Calculated properties

hydrogen interstitial in low-density a-InGaZnO₄ with a density of 4.75 g cm⁻³, mean value over samples by HSE06 + transition-state theory with r2SCAN prefactors (remark: a learned potential made the glass; the activation energy is too high, to judge by measurements) -> log10 D (cm²/s) at 100 °C, EF at the CBM, with trapping in charge state -1 -21.8, log10 D (cm²/s) at 200 °C, EF at the CBM, with trapping in charge state -1 -17.5, log10 D (cm²/s) at 300 °C, EF at the CBM, with trapping in charge state -1 -14.7, log10 D (cm²/s) at 400 °C, EF at the CBM, with trapping in charge state -1 -12.8
amorphous SiO₂ with a surface OH density of 4.1 nm⁻², band of the antisymmetric C-H stretch of CH3 bonded to N (the lower in wavenumber of 2 such; 4 modes per cell) at the reacting site before the step O-H* + O-Hf(C5H5)(NMe2)2* → (O)2Hf(C5H5)(NMe2)* + HNMe2 (earlier: HfCp(NMe2)3 binds at O-H and loses NMe2 as HNMe2), 1.5 nm² surface cell by r2SCAN+rVV10 (remark: one small patch, and a learned potential made the glass) -> mean bond distance of the stretching bonds 1.099 Å, bond-projected interatomic force constant in Cartesian coordinates 28.1 eV/Å²